Computed values

| Compound | System | Theory | Remark | Electronic energy of the triplet state with respect to the singlet state [eV] |
|---|---|---|---|---|
| gaseous Zr(MeCp)Me(OMe)⁻ | singlet, anion of: methoxo(methyl)(methylcyclopentadienyl)zirconium | B2GP-PLYP-D3(BJ)//ωB97X-D3(BJ) | - | 0.26 |
| gaseous Zr(NEt2)2 | name: bis(diethylamido)zirconium | B2GP-PLYP-D3(BJ)//ωB97X-D3(BJ) | a ground state's spin is unsure | 0.04 |